the sublimation Hf2(C8H20N2Si)4(s) → Hf2(C8H20N2Si)4(g) (C8H20N2Si has SMILES CC(C)[N-][Si](C)(C)[N-]C(C)C) (molecular crystal, space group P21/c, 4 formula units per primitive cell, hypothetical packing copied from the Zr analogue) was studied in rev-vdW-DF2 (remark: this method missed its lab check on differences between like compounds; this functional's sublimation energies depend on the pseudopotentials), where its energy of sublimation in the static-lattice approximation equals 193.2 kJ mol⁻¹, its heat of sublimation at 298 K (approximated as static energy − 2RT) equals 188.2 kJ mol⁻¹, its static sublimation energy without molecular relaxation equals 202.4 kJ mol⁻¹ and its negative of the intramolecular strain energy in the crystal equals -9.2 kJ mol⁻¹.
solid Ni(C14H20Si2) (C14H20Si2 has SMILES C[Si](C)(c1ccc[cH-]1)[Si](C)(C)[c-]1cccc1) (molecular crystal, space group P21/c, 8 formula units per primitive cell) was studied in PBE0-D4//rev-vdW-DF2 (remark: the same calculation in rev-vdW-DF2 missed its lab check on differences between like compounds), where its energy of sublimation in the static-lattice approximation equals 101.4 kJ mol⁻¹, its heat of sublimation at 298 K (approximated as static energy − 2RT) equals 96.4 kJ mol⁻¹ and its dispersion component (D4) of the static energy of sublimation equals 109.3 kJ mol⁻¹.
the sublimation 1/3 Ag3(C10H10F7N2)3(s) → AgC10F7H10N2(g) (C10H10F7N2 has SMILES CC(C)(C)c1cc(C(F)(F)C(F)(F)C(F)(F)F)n[n-]1) (molecular crystal, P21/c, Z = 4 (primitive cell), ordered model of the disordered structure) was studied in rev-vdW-DF2 (remark: this method missed its lab check on differences between like compounds; this functional's sublimation energies depend on the pseudopotentials), where its energy of sublimation in the static-lattice approximation equals 276.6 kJ mol⁻¹ and its heat of sublimation at 298 K (approximated as static energy − 2RT) equals 271.6 kJ mol⁻¹.
Within PBE0-D4//rev-vdW-DF2, the sublimation Li2(C11H26N3)2(s) → Li2(C11H26N3)2(g) (C11H26N3 has SMILES CN(C)CCN(C)CC[N-]C(C)(C)C) (molecular crystal, P21/c, Z = 4 (primitive cell), ordered model of the disordered structure) (remark: the same calculation in rev-vdW-DF2 missed its lab check on differences between like compounds) is found to have an energy of sublimation in the static-lattice approximation of 107.2 kJ mol⁻¹, a heat of sublimation at 298 K (approximated as static energy − 2RT) of 102.2 kJ mol⁻¹ and a dispersion component (D4) of the static energy of sublimation of 123.6 kJ mol⁻¹.